DFT results

(001)-oriented monoclinic HfO<sub>2</sub> between (001)-oriented Ti<sub>3</sub>AlC electrodes, Ti atom (bonded to 2 C at 2.19 to 2.21 Å, 3 Al at 2.64 to 2.93 Å and 1 Hf at 3.23 Å; bonded to the added C; in the electrode's outer plane) at C on O's site (1.5 Å outside the electrode's outer plane) in a stack | LAK ΔSCF on r²SCAN geometries (remark: atoms' shifts narrowly missed their lab check; one small model of the interface; atoms move off their sites; the stack's own moments are left out) | Ti 2p core-level shift relative to the same atom in the defect-free structure: -0.24 eV
rutile TiO2 (space group P42/mnm), vanadium (V, which isn't a vacancy) on Ti's site, charge +1, atom: Ti with 6 O at 1.88 to 2.13 Å, 3.5 Å from the defect | r²SCAN ΔSCF (remark: such values missed their lab check, which had only other elements) | ΔE<sub>B</sub>(Ti 2p) relative to the perfect crystal: -0.07 eV | Ti 2p initial-state CLS vs. defect-free bulk: -0.10 eV | final-state contribution to the Ti 2p core-level shift relative to the perfect crystal: 0.03 eV
ordered Hf<sub>0.5</sub>Zr<sub>0.5</sub>O<sub>2</sub> (space group Pc), titanium-nitrogen pair (Ti<sub>Hf</sub>–N<sub>O</sub>), polar orthorhombic phase, Hf and Zr in alternate (001) planes, charge -1, on the O site with 2 Hf at 2.12 to 2.24 Å and 2 Zr at 2.15 to 2.26 Å, atom: Ti with 1 N at 1.90 Å and 6 O at 1.95 to 2.36 Å, part of the defect | PBEsol ΔSCF on r²SCAN geometries (remark: such values missed their lab check, which had only other elements) | Ti 2p BE shift referenced to the titanium-on-hafnium defect with charge 0: -0.78 eV
amorphous ZrO2 between TiN(001) electrodes with 5.2 more O per nm², Ti atom (bonded to 5 N at 2.03 to 2.16 Å and 1 O at 2.19 Å; bonded to the added O; 2.1 Å into the electrode from the electrode's outer plane) at O on N's site (4.3 Å into the electrode from the electrode's outer plane) in a stack | LAK ΔSCF on r²SCAN geometries (remark: atoms' shifts narrowly missed their lab check; one small model of the interface) | Ti 2p core-level shift relative to the same atom in the defect-free structure: 0.12 eV